Simulation summary

Within PBE0-D3(BJ), the gas-phase reaction ZnMe(tBu) → ZnHMe + Me2C=CH2 (remark: not checked against measurements) is found to have a reaction enthalpy at 298 K of 77.2 kJ/mol and a reaction entropy at 298 K and 1 bar of 153 J/(mol K). Within CCSD(T)//PBE0-D3(BJ), the gas-phase reaction AsH2(SH) → AsH + H2S (remark: not checked against measurements) is found to have a reaction enthalpy at 298 K of 157.1 kJ/mol. Within ωB97M-V//PBE0-D3(BJ), the gas-phase reaction Ru(Me-amd)2(CO)2 + NH3 → Ru(NH2)(Me-amd)(CO)2 + HMe-amd (Me-amd: N,N'-dimethylacetamidinato) (remark: not checked against measurements) is found to have a reaction enthalpy at 298 K of 123.0 kJ/mol, a Gibbs energy of reaction at 298 K and 1 bar of 109 kJ/mol, a Gibbs energy of reaction at 500 K and 1 bar of 97 kJ/mol and a Gibbs energy of reaction at 700 K and 1 bar of 85 kJ/mol. the bimolecular gas-phase exchange ScCl$_{3}$ + Zn(C$_{2}$H$_{5}$)$_{2}$ → Sc(C$_{2}$H$_{5}$)Cl$_{2}$ + Zn(C$_{2}$H$_{5}$)Cl was studied in r2SCAN-D4//ωB97X-D3(BJ) (remark: not checked against measurements), where its reaction enthalpy at 298 K equals 33.8 kJ/mol. the gas-phase reaction Al(CH3)Br2 → AlBr + CH3Br was studied in ωB97M-V//PBE0-D3(BJ) (remark: not checked against measurements), where its reaction enthalpy at 298 K equals 272.9 kJ/mol. the gas-phase reaction GaCl2(OMe) → GaHCl2 + HCHO was studied in PBE0-D3(BJ) (remark: not checked against measurements), where its reaction enthalpy at 298 K equals 132.3 kJ/mol and its reaction entropy at 298 K and 1 bar equals 146 J/(mol K). the gas-phase reaction BH2(NiPr2) → BH + HNiPr2 was studied in ωB97M-V//PBE0-D3(BJ) (remark: not checked against measurements), where its reaction enthalpy at 298 K equals 500.7 kJ/mol, its Gibbs energy of reaction at 298 K and 1 bar equals 453 kJ/mol, its Gibbs energy of reaction at 500 K and 1 bar equals 420 kJ/mol and its Gibbs energy of reaction at 700 K and 1 bar equals 387 kJ/mol. the bimolecular gas-phase exchange MoO$_{2}$F$_{2}$ + AlH$_{3}$ → MoH(O)$_{2}$F + AlH$_{2}$F was studied in ωB97M-V//ωB97X-D3(BJ) (remark: not checked against measurements), where its reaction enthalpy at 298 K equals -66.5 kJ/mol, its Gibbs energy of reaction at 100 °C and 1 bar equals -74.2 kJ/mol, its Gibbs energy of reaction at 200 °C and 1 bar equals -76.2 kJ/mol, its Gibbs energy of reaction at 300 °C and 1 bar equals -78.1 kJ/mol and its Gibbs energy of reaction at 400 °C and 1 bar equals -80.0 kJ/mol. the reaction of WF$_{6}$ with CH$_{3}$OH to form W(CH$_{3}$O)F$_{5}$ and HF in the gas phase was studied in ωB97M-V//ωB97X-D3(BJ) (remark: this method missed its lab check on transition metals' reaction enthalpies), where its reaction enthalpy at 298 K equals -15.7 kJ/mol, its Gibbs energy of reaction at 100 °C and 1 bar equals -17.5 kJ/mol, its Gibbs energy of reaction at 200 °C and 1 bar equals -17.4 kJ/mol, its Gibbs energy of reaction at 300 °C and 1 bar equals -17.3 kJ/mol and its Gibbs energy of reaction at 400 °C and 1 bar equals -17.3 kJ/mol. Within r2SCAN-D4//PBE0-D3(BJ), the gas-phase reaction AlCl2(OiPr) → AlHCl2 + Me2CO (remark: not checked against measurements) is found to have a reaction enthalpy at 298 K of 178.3 kJ/mol. the gas-phase reaction Al(C2H5)2(CH3) → AlH(C2H5)(CH3) + C2H4 was studied in RPBE//PBE0-D3(BJ) (remark: the same calculation in ωB97M-V missed its lab check), where its reaction enthalpy at 298 K equals 97.6 kJ/mol. Within r2SCAN-D4//PBE0-D3(BJ), the gas-phase reaction ZnH(NEtMe) → ZnH(NHMe) + C2H4 (remark: not checked against measurements) is found to have a reaction enthalpy at 298 K of 90.1 kJ/mol. Within PBE0-D3(BJ)//ωB97X-D3(BJ), the reaction of MoOCl$_{3}$ with CH$_{3}$OH to form MoO(CH$_{3}$O)Cl$_{2}$ and HCl in the gas phase (remark: the same calculation in ωB97M-V missed its lab check on transition metals' reaction enthalpies) is found to have a reaction enthalpy at 298 K of 1.0 kJ/mol. the gas-phase reaction cyclo[C(CH3)(SiI3)CHCHCHCH] → cyclo[CHCHCHCHCI(CH3)] + SiI2 was studied in ωB97M-V//PBE0-D3(BJ) (remark: not checked against measurements), where its reaction enthalpy at 298 K equals 271.3 kJ/mol. the gas-phase reaction Co(MeCp)(C2H4)2 + H2 → CoH(C2H4)2 + MeCpH was studied in ωB97M(2)//PBE0-D3(BJ) (remark: not checked against measurements; far from the other functionals; a ground state's spin is unsure), where its reaction enthalpy at 298 K equals 352.9 kJ/mol. Within ωB97M(2)//PBE0-D3(BJ), the gas-phase reaction Rh(iPr-amd)(C2H4)2 + H2 → RhH(C2H4)2 + HiPr-amd (iPr-amd: N,N'-diisopropylacetamidinato) (remark: not checked against measurements) is found to have a reaction enthalpy at 298 K of 107.1 kJ/mol. the gas-phase reaction Al(CH3CH(CH2)CH3)2(MeCp) → Al(CH3CH(CH2)CH3)2 + MeCp was studied in PBE0-D3(BJ) (remark: not checked against measurements), where its reaction enthalpy at 298 K equals 322.4 kJ/mol and its reaction entropy at 298 K and 1 bar equals 201 J/(mol K). the gas-phase reaction MoOF4 → MoF4 + O was studied in CCSD(T)//PBE0-D3(BJ) (remark: not checked against measurements), where its reaction enthalpy at 298 K equals 575.0 kJ/mol. Within ωB97M-V//PBE0-D3(BJ), the gas-phase reaction HiPr-amd → CH3CH(CH3)NHC(CH3)NH + CH3CHCH2 (HiPr-amd: N,N'-diisopropylacetamidine) (remark: not checked against measurements) is found to have a reaction enthalpy at 298 K of 72.6 kJ/mol. the gas-phase reaction AlMe2(NHEt) → AlHMe2 + HN=CHMe was studied in ωB97M-V//PBE0-D3(BJ) (remark: not checked against measurements), where its reaction enthalpy at 298 K equals 184.0 kJ/mol, its Gibbs energy of reaction at 298 K and 1 bar equals 136 kJ/mol, its Gibbs energy of reaction at 500 K and 1 bar equals 102 kJ/mol and its Gibbs energy of reaction at 700 K and 1 bar equals 68 kJ/mol. Within PW6B95-D3(BJ)//ωB97X-D3(BJ), the gas-phase oxidative addition Co(CO)3 + NH3 → CoH(NH2)(CO)3 (remark: the same calculation in ωB97M-V missed its lab check on transition metals' reaction enthalpies; a species has a lower, rearranged form) is found to have a reaction enthalpy at 298 K of 56.0 kJ/mol. the gas-phase reaction cyclo[CH(CH2CH3)CH2CH2CH2CH2CH2] → cyclo[CH(CH2)CH2CH2CH2CH2CH2] + CH3 was studied in rev-vdW-DF2//PBE0-D3(BJ) (remark: not checked against measurements), where its reaction enthalpy at 298 K equals 365.3 kJ/mol. the gas-phase reaction SiHCl3 + NH3 → SiHCl2(NH2) + HCl was studied in CCSD(T)//PBE0-D3(BJ), where its reaction enthalpy at 298 K equals 20.7 kJ/mol. Within RPBE//PBE0-D3(BJ), the gas-phase reaction Al(N(CH3)2)F2 → Al(CH3N)F2 + CH3 (remark: not checked against measurements) is found to have a reaction enthalpy at 298 K of 327.6 kJ/mol. Within CCSD(T)//PBE0-D3(BJ), the gas-phase reaction WCl4 + H2 → WHCl3 + HCl (remark: not checked against measurements) is found to have a reaction enthalpy at 298 K of 91.1 kJ/mol. Within rev-vdW-DF2//PBE0-D3(BJ), the gas-phase reaction Si(CH3)3(OC(CH3)(CHC(CH3)(O))) → Si(CH3)3(OC(CH3)(CHCO)) + CH3 is found to have a reaction enthalpy at 298 K of 341.6 kJ/mol. the gas-phase ligand exchange Rh(C2H4)2Cp + AlH3 → RhH(C2H4)2 + AlH2Cp was studied in PBE0-D3(BJ)//ωB97X-D3(BJ) (remark: not checked against measurements), where its reaction enthalpy at 298 K equals 73.9 kJ/mol. Within r2SCAN-D4//PBE0-D3(BJ), the gas-phase reaction Si(CH3)3(OC(CH3)(CHC(CH3)(O))) → Si(CH3)3(OC(CH2)(CHC(CH3)(O))) + H (remark: not checked against measurements) is found to have a reaction enthalpy at 298 K of 353.2 kJ/mol. the gas-phase reaction Al(C2H5)2(hfac) → Al(C2H5)2 + hfac (hfac: hexafluoroacetylacetonate) was studied in RPBE//PBE0-D3(BJ) (remark: not checked against measurements), where its reaction enthalpy at 298 K equals 500.1 kJ/mol. Within RPBE//PBE0-D3(BJ), the gas-phase reaction Al(CH2CHCH2)Cl2 → Al(CH2CHCH)Cl + HCl (remark: not checked against measurements) is found to have a reaction enthalpy at 298 K of 212.2 kJ/mol. the homogeneous gas reaction RuOF$_{4}$ + SiCl$_{3}$ → RuOF$_{3}$ + SiCl$_{3}$F (abstraction route) was studied in ωB97M-V//ωB97X-D3(BJ) (remark: this method missed its lab check on transition metals' reaction enthalpies), where its reaction enthalpy at 298 K equals -378.8 kJ/mol, its Gibbs energy of reaction at 100 °C and 1 bar equals -387.9 kJ/mol, its Gibbs energy of reaction at 200 °C and 1 bar equals -390.2 kJ/mol, its Gibbs energy of reaction at 300 °C and 1 bar equals -392.5 kJ/mol and its Gibbs energy of reaction at 400 °C and 1 bar equals -394.7 kJ/mol. the gas-phase reaction Al(CH3CH(CH2)CH3)2F → Al(CH3CH(CH2)CH3)2 + F was studied in RPBE//PBE0-D3(BJ) (remark: not checked against measurements), where its reaction enthalpy at 298 K equals 632.4 kJ/mol.